Calculated properties

LDA run on HfAgZn [P-6m2], (11-20) surface, 11.3 Å film finished: work function = 4.40 eV